First-principles data

[rev-vdW-DF2] AsC2SnTa4 (P-6m2), hafnium replacing tantalum (site 1 of 2), 1 out of 16: density of states within about 0.4 eV of the Fermi energy = 0.396 states/eV per atom